tetragonal ordered Mg0.5Cd0.25Zn0.25O (I-42m), +2.4% (001) biaxial strain, out-of-plane dimension fixed
functional: PBEsol
lowest zone-center optical phonon frequency (negative if imaginary): 120.9 cm-1

monoclinic AuPO4 (gold(III) phosphate) (C2/c)
functional: r²SCAN
lowest zone-center optical phonon frequency (negative if imaginary): 97.72 cm-1
mean κ_lat (T = 300 K): 12.53 W/(m K)
κl,avg (300 K, no isotope scattering): 12.54 W/(m K)

monoclinic V3Li2NaO6 (Cm), at the lattice parameters of NaLi2Nb3O6
functional: PBEsol
lowest zone-center optical phonon frequency (negative if imaginary): 123.1 cm-1

monoclinic ZnMg2I6 (C2/m), at the lattice parameters of Mg2CdI6
functional: PET-OMat-S+D3(BJ) (machine-learned potential)
lowest zone-center optical phonon frequency (negative if imaginary): 35.97 cm-1

tetragonal CuSrSeF (P4/nmm), -2% uniaxial strain parallel to [110]
functional: HISS
lowest zone-center optical phonon frequency (negative if imaginary): 65.48 cm-1

monoclinic Al2S3 (aluminium sulfide) (C2/m)
functional: r²SCAN+D3(BJ)
lowest zone-center optical phonon frequency (negative if imaginary): 72.67 cm-1

orthorhombic Si3C (Imm2), biaxial ε∥ = -1.5%, (001) plane
functional: CHGNet 0.3.0 (machine-learned potential)
lowest zone-center optical phonon frequency (negative if imaginary): -44.74 cm-1

Mg2Cd3S3Se2 (R3m), -1.5% biaxial strain in the (0001) plane
functional: PET-MAD-S 1.6+D3(BJ) (machine-learned potential)
lowest zone-center optical phonon frequency (negative if imaginary): 25.09 cm-1

monoclinic BiPbO2F (P21/m)
functional: PBEsol
lowest zone-center optical phonon frequency (negative if imaginary): 57.60 cm-1
mean clamped-ion dielectric constant: 5.078
isotropically averaged refractive index n(λ → ∞): 2.253

orthorhombic Zn2HgSeTe2 (Imm2), +1% strain along the [010] axis, no transverse cell relaxation
functional: PBEsol
lowest zone-center optical phonon frequency (negative if imaginary): 29.13 cm-1

orthorhombic FeVNb (Imma), biaxial ε∥ = +2.4%, (010) plane
functional: r²SCAN
remark: doubtful
lowest zone-center optical phonon frequency (negative if imaginary): 150.5 cm-1

TiTaNb2Mo4 (R-3m)
functional: PBEsol
lowest zone-center optical phonon frequency (negative if imaginary): 128.4 cm-1
ρab (phonon-limited, 300 K): 10.40 micro-ohm cm
phonon contribution to the c-axis resistivity at 300 K: 10.23 micro-ohm cm
total EPC strength λ: 0.508
electronic mean free path ℓ at 300 K: 7.251 nm

trigonal Ba2SeH2 (P-3m1), at the lattice parameters of Sr2SeH2
functional: PBEsol
lowest zone-center optical phonon frequency (negative if imaginary): 85.40 cm-1
mean clamped-ion dielectric constant: 5.472
isotropically averaged refractive index n(λ → ∞): 2.339

ZrOHI (R-3m), at 8 GPa
functional: PET-OMAD-S+D3(BJ) (machine-learned potential)
lowest zone-center optical phonon frequency (negative if imaginary): 72.29 cm-1

trigonal AlSc2N3 (P-3m1), biaxial ε∥ = +2.4%, (0001) plane
functional: PBEsol
lowest zone-center optical phonon frequency (negative if imaginary): 178.3 cm-1
mean κ_lat (T = 300 K): 15.20 W/(m K)
c-axis lattice thermal conductivity at 300 K: 15.76 W/(m K)
κl,avg (300 K, no isotope scattering): 15.20 W/(m K)

tetragonal CuAg2Mg (I4/mmm), biaxial ε∥ = +2.4%, (110) plane
functional: PET-OMAD-S (machine-learned potential)
lowest zone-center optical phonon frequency (negative if imaginary): 79.23 cm-1

tetragonal TiYO (P4/nmm)
functional: r²SCAN
lowest zone-center optical phonon frequency (negative if imaginary): 127.3 cm-1

V3TaN (Pm-3m)
functional: SG4
lowest zone-center optical phonon frequency (negative if imaginary): 175.7 cm-1

rhombohedral TiLa2SrO6 (R-3)
functional: r²SCAN
lowest zone-center optical phonon frequency (negative if imaginary): 99.74 cm-1
mean clamped-ion dielectric constant: 4.620
isotropically averaged refractive index n(λ → ∞): 2.149
double refraction (ne − no): -0.030

TiMo2SiC2 (P63/mmc)
functional: HSE06
lowest zone-center optical phonon frequency (negative if imaginary): 92.17 cm-1

cubic CoFeCrSi (F-43m)
functional: BEEF-vdW
lowest zone-center optical phonon frequency (negative if imaginary): 255.1 cm-1

monoclinic TaNaOCl4 (C2), biaxial ε∥ = -1.6%, (100) plane
functional: r²SCAN+D3(BJ)
lowest zone-center optical phonon frequency (negative if imaginary): 41.98 cm-1

La2Ag2SiGa (P3m1)
functional: PBEsol
lowest zone-center optical phonon frequency (negative if imaginary): 62.51 cm-1

tetragonal Ag8TiSc (P4/m)
functional: r²SCAN
lowest zone-center optical phonon frequency (negative if imaginary): 82.05 cm-1

rhombohedral AlBiF6 (R-3)
functional: PBEsol+D3
remark: doubtful: it relaxed to a cell whose proportions differ from the given one's by over 8%
lowest zone-center optical phonon frequency (negative if imaginary): 106.7 cm-1

rhombohedral LaOH (R-3m), at the lattice parameters of AcOH
functional: r²SCAN
lowest zone-center optical phonon frequency (negative if imaginary): 86.36 cm-1
mean clamped-ion dielectric constant: 4.176
isotropically averaged refractive index n(λ → ∞): 2.044
double refraction (ne − no): -0.002

rhombohedral LuFClI (R3m), at the lattice parameters of LaFClI
functional: rVV10
lowest zone-center optical phonon frequency (negative if imaginary): 34.31 cm-1

tetragonal NbAl3 (niobium trialuminide) (P4/mmm)
functional: PET-OMAD-S (machine-learned potential)
lowest zone-center optical phonon frequency (negative if imaginary): 84.57 cm-1

orthorhombic CuMo3Ti4 (Pmmm)
functional: MACE-MPA-0 (machine-learned potential)
lowest zone-center optical phonon frequency (negative if imaginary): 83.07 cm-1

HgCdSe2 (Pmc21)
functional: r²SCAN
lowest zone-center optical phonon frequency (negative if imaginary): 19.02 cm-1

rhombohedral Au3Ba (R-3m)
functional: PET-OMat-S (machine-learned potential)
lowest zone-center optical phonon frequency (negative if imaginary): 31.28 cm-1

orthorhombic ordered RhCd0.5Zn1.5 (Cmmm)
functional: PBEsol
lowest zone-center optical phonon frequency (negative if imaginary): 105.1 cm-1